First-principles data

Calculations on the (10-11) surface of Ta12Cr in R-3m (4.6 Å film) with HSE12 (remark: doubtful: it includes the strain energy of another functional's geometry) yield a surface energy σ of 2.74 J m-2.
With r²SCAN, we obtain for CoCuIrRh(11-20) in P3m1, trigonal (4.0 Å thin film) (remark: doubtful) a surface energy σ of 2.49 J m-2.
With PBEsol, we obtain for orthorhombic GeMnNi(010) in Pnma, orthorhombic (7.3 Å thin film) a surface energy σ of 2.10 J m-2.
Calculations on CaLa2O6Zr(10-10) in R-3, rhombohedral (5.2 Å thin film) with MACE-MPA-0 (machine-learned potential) yield a surface energy σ of 0.96 J m-2.
With HSE06, we obtain for AlFeHfPt(110) in F-43m, cubic (10.9 Å thin film) (remark: doubtful: it includes the strain energy of another functional's geometry) a surface energy σ of 1.19 J m-2.
With rigid-ion Morse (force field), we obtain for the (010) surface of Zr3TiO8 in Cmmm (10.2 Å film) a surface energy σ of 2.08 J m-2.
With HSE06, we obtain for the (110) surface of WCr4 in I4/m (13.7 Å film) (remark: doubtful: it includes the strain energy of another functional's geometry) a surface energy σ of 3.84 J m-2.
With PET-OMat-S (machine-learned potential), we obtain for Ag2Ca3Zn(100) in Cmmm, orthorhombic (5.1 Å thin film) a surface energy σ of 0.47 J m-2.
Calculations on MgNb2Rh3(101) in P4/mmm, tetragonal (11.2 Å thin film) with PBEsol yield a surface energy σ of 2.32 J m-2.
With LDA, we obtain for GaNiZr4(100) in I422, tetragonal (6.7 Å thin film) (remark: doubtful: it includes the strain energy of another functional's geometry) a surface energy σ of 2.04 J m-2.
With HSE12, we obtain for Al4LaY5(110) in P4/mmm, tetragonal (10.0 Å thin film) (remark: doubtful: it includes the strain energy of another functional's geometry) a surface energy σ of 1.09 J m-2.
Calculations on Co2Mg3Y2(100) in Cmmm, orthorhombic (5.6 Å thin film) with PET-OMat-S (machine-learned potential) yield a surface energy σ of 1.07 J m-2.
With vdW-DF3-opt1, we obtain for GaSc3Zn2(110) in P4/mmm, tetragonal (7.0 Å thin film) (remark: doubtful: it includes the strain energy of another functional's geometry) a surface energy σ of 1.47 J m-2.
Calculations on Mn5Nb6Ru(001) in Immm, orthorhombic (19.4 Å thin film) with PET-OMat-S (machine-learned potential) yield a surface energy σ of 2.44 J m-2.
Calculations on Nb3Ta5(110) in P4/mmm, tetragonal (7.0 Å thin film) with PET-OMAD-S (machine-learned potential) yield a surface energy σ of 2.33 J m-2.
Calculations on CaHPZn(11-20) in P6_3mc, hexagonal (6.0 Å thin film) with HSE06 yield a surface energy σ of 0.77 J m-2.
With PBEsol, we obtain for F2OSb2Sr2Zr2(100) in I4/mmm, tetragonal (4.3 Å thin film) a surface energy σ of 0.93 J m-2.
With HISS, we obtain for PdSbSr(11-20) in P6_3/mmc, hexagonal (9.0 Å thin film) (remark: doubtful: it includes the strain energy of another functional's geometry) a surface energy σ of 0.91 J m-2.
Calculations on As2Cu2Sr(100) in P4/nmm, tetragonal (8.5 Å thin film) with HSE06 (remark: doubtful: it includes the strain energy of another functional's geometry) yield a surface energy σ of 0.81 J m-2.
Calculations on CdMg2Se4Zn(010) in Cm, monoclinic (8.3 Å thin film) with HSE06 yield a surface energy σ of 0.35 J m-2.
With LDA, we obtain for the (010) surface of Y6CSe5 in C2/m (11.9 Å film) (remark: doubtful: it includes the strain energy of another functional's geometry) a surface energy σ of 1.04 J m-2.
With HSE12, we obtain for Ba5Bi2O2(001) in C2/m, monoclinic (15.5 Å thin film) (remark: doubtful: it includes the strain energy of another functional's geometry) a surface energy σ of 0.42 J m-2.
With r2SCAN+SOC, we obtain for AsAuZr4(101) in P4/mcc, tetragonal (8.4 Å thin film) (remark: doubtful: it includes the strain energy of another functional's geometry) a surface energy σ of 1.64 J m-2.
With HSE06, we obtain for Ca2Ga2SrZn2(11-20) in R-3m, rhombohedral (6.7 Å thin film) (remark: doubtful: it includes the strain energy of another functional's geometry) a surface energy σ of 0.85 J m-2.
With HSE06, we obtain for Ca2Zn3(100) in Immm, orthorhombic (4.4 Å thin film) (remark: doubtful: it includes the strain energy of another functional's geometry) a surface energy σ of 0.79 J m-2.
Calculations on the (100) surface of Nb5W2 in I4/mmm (6.4 Å film) with optPBE-vdW (remark: doubtful: it includes the strain energy of another functional's geometry) yield a surface energy σ of 3.02 J m-2.
Calculations on Cs2Ge3Te5(010) in C2/m, monoclinic (6.5 Å thin film) with PET-OMat-S+D3(BJ) (machine-learned potential) yield a surface energy σ of 0.29 J m-2.
Calculations on FeNi6(10-11) in R-3, rhombohedral (12.3 Å thin film) with PBEsol yield a surface energy σ of 2.82 J m-2.
Calculations on the (11-20) surface of HfAuIn in P-6m2 (9.3 Å film) with HSE06 (remark: doubtful: it includes the strain energy of another functional's geometry) yield a surface energy σ of 1.29 J m-2.
Calculations on Co2Fe3NiPt4(110) in Pmm2, orthorhombic (4.3 Å thin film) with HSE06 (remark: doubtful: it includes the strain energy of another functional's geometry) yield a surface energy σ of 1.72 J m-2.
Calculations on TaW3(100) in Immm, orthorhombic (9.5 Å thin film) with r²SCAN yield a surface energy σ of 4.16 J m-2.
Calculations on Rh2Ti(010) in Cmmm, orthorhombic (11.8 Å thin film) with PET-OMAD-S (machine-learned potential) yield a surface energy σ of 2.37 J m-2.